monoclinic zirconium dioxide [P2<sub>1</sub>/c], germanium substitutional on zirconium next to a scandium substitutional on zirconium, charge 0, spin 1/2, about C1 symmetry, nucleus: Zr with 7 O at 2.04 to 2.32 Å, 3.68 Å from the atom with the most spin
functional: r2SCAN on HSE06 geometries
remark: a lower, rearranged state exists; the isotropic part lacks core polarization; in a test radical the isotropic part was over 25% off the all-electron value
axial ⁹¹Zr hyperfine coupling b (A∥ = a + 2b): -1.14 MHz

HZO [Pc], nitrogen substitutional on oxygen next to a nitrogen substitutional on oxygen, polar orthorhombic phase, Hf and Zr in alternate (001) planes, charge +3, spin 1/2, on the O site with 2 Hf and 1 Zr at a mean 2.11 Å and the O site with 2 Hf and 2 Zr at a mean 2.19 Å, about C1 symmetry, nucleus: Zr with 5 O at 1.97 to 2.20 Å and 2 N at 2.26 to 2.42 Å, 2.42 Å from the atom with the most spin
functional: DD-PBE0 on HSE06 geometries
remark: the isotropic part lacks core polarization
axial ⁹¹Zr hyperfine coupling b (A∥ = a + 2b): -7.77 MHz